[HSE06 hybrid DFT] Ba3SrTa2S9 (P-3m1, no. 164): calculated minimum direct band gap = 1.473 eV, hole effective mass mh* harmonically averaged over directions = 0.753 mₑ
[DD-RSH-CAM] Na3Ag3Sb2 (R-3m): calculated minimum direct band gap = 1.087 eV